Calculated properties

[GGA-PBEsol] zinc-blende ZnSe (space group No. 216), P replacing Se, q = -1: separation between the phosphorus atom and each of its 4 nearest zinc atoms = 2.28 Å, harmonic phosphorus–zinc stretch constant for the 4 closest zinc atoms = 7.1 eV/Å²